First-principles data

## Ba<sub>2</sub>Sc<sub>2</sub>O<sub>5</sub> (space group C2/m)
r²SCAN results
average nearest-neighbor distance at the 7-coordinate Ba site: 2.820 Å